At the LAK level, zirconium monosulfide in P4/nmm (uniaxial [100] strain of +2%, laterally clamped) shows a DOS near EF (about ±0.2 eV) of 0.644 states/eV per atom and a Fermi velocity averaged over the Fermi surface of 4.722 10⁵ m/s.
At the vdW-DF3-opt1 level, Zn2Zr5C3 in R-3m shows a DOS near EF (about ±0.2 eV) of 0.630 states/eV per atom.
According to optB86b-vdW, CoCuCsS2 in I-4m2 (+4.5% strain applied along the [001] axis) has a DOS near EF (about ±0.2 eV) of 0.847 states/eV per atom, an electron spin polarization in an energy window around EF of -52.18 % and a highest spin moment of any atom of 1.887 μ_B.
At the r²SCAN level, Cu7Ag in P-6m2 (at 3 GPa) shows a DOS near EF (about ±0.2 eV) of 0.295 states/eV per atom.